Computed values

[RPBE on rescaled r²SCAN geometries] Ru (ruthenium) (space group P63/mmc), H_i–S_Ru defect pair, 96-site supercell, 3.71 Å apart, sharing no host neighbours, H beside 6 Ru (remark: not checked against measurements): pair binding energy (positive when binding is favorable) = 0.045 eV